Computed values

Within r2SCAN+rVV10, BaGeF6(11-20)/hexagonal MoTe2(0001) is found to have a work of interfacial separation of 0.237 J m-2, a minimum atom–atom distance between film and substrate of 3.15 Å and an interface dipole of 0.159 eV.